Calculated properties

revPBE predicts that the strontium calcium vanadium oxide SrCaVO$_{4}$ (No. 107) has a density of states within about 0.2 eV of the Fermi level of 0.304 states/eV per atom, a spin polarisation near the Fermi level of 83.61 % and a largest spin moment on one atom of 0.772 μB. GGA-PBEsol gives Mg$_{4}$SSe$_{3}$ (No. 9) a volume of 25 Å³ per atom. DFT-LDA gives the Ag-Ni-Sn compound Ag$_{5}$NiSn$_{2}$ (No. 25) (-1% axial strain in the [100] direction) a lattice constant a of 4.520 Å, a lattice constant b of 5.730 Å, a lattice constant c of 5.124 Å, a density of 10.45 g/cm³, a mean distance to the nearest neighbour of 2.761 Å and a shortest distance from Ni to its first shell of neighbours of 2.667 Å. GGA-PBEsol gives the scandium indium oxide ScInO$_{3}$ (No. 140) a volume of 13 Å³ per atom. GGA-PBEsol gives the hafnium zirconium oxide HfZr$_{3}$O$_{8}$ (No. 65) a hole mass (harmonic mean over directions) of 1.944 m_e. GGA-PBE gives the indium gallium aluminum oxide In$_{2}$GaAlO$_{6}$ (No. 146) (remark: doubtful: it includes the strain energy of another functional's geometry) an energy of formation of -1.9 eV per atom. MS2 gives Ge2V3C3Sn2 (P3m1) a density of states within about 0.2 eV of the Fermi level of 0.560 states/eV per atom, a spin polarisation near the Fermi level of 18.26 % and a largest spin moment on one atom of 1.865 μB. HSE06@PBE predicts that Mo$_{2}$S$_{3}$Te (No. 156) has a calculated smallest direct gap of 1.497 eV.